First-principles data

When InGa₂AlO₆ (Cm) (+1% uniaxial deformation along [010]) is calculated with DFT-PBEsol, the lattice parameter a is 12.36 Å, the b is 3.126 Å, the unit-cell parameter c is 5.915 Å, the density ρ is 5.633 g/cm³, the mean NN distance is 1.881 Å and the min. O–1NN distance is 1.830 Å. We ran DFT-PBE on CuAu-ordered Ga2PAs (P-4m2) (-0.8% biaxial strain in the (001) plane) and found that its lattice parameter a is 3.944 Å, its unit-cell parameter c is 5.664 Å, its density ρ is 4.623 g/cm³, its mean NN distance is 2.413 Å, its min. Ga–1NN distance is 2.398 Å and its longest center-to-vertex distance in the Ga coordination polyhedron is 2.459 Å. When Li₂BiNbO₆ (R3̄) is calculated with DFT-PBE, the lattice parameter a is 5.266 Å, the unit-cell parameter c is 14.45 Å, the density ρ is 5.909 g/cm³, the mean NN distance is 1.987 Å, the min. Nb–1NN distance is 1.995 Å and the longest center-to-vertex distance in the Nb coordination polyhedron is 1.995 Å. We ran DFT-PBEsol on WVSn₂S₈ (C2/m) (+1.5% uniaxial deformation along [010]) and found that its lattice parameter a is 12.24 Å, its b is 7.703 Å, its unit-cell parameter c is 6.508 Å, its density ρ is 4.612 g/cm³, its mean NN distance is 2.394 Å and its min. Sn–1NN distance is 2.601 Å.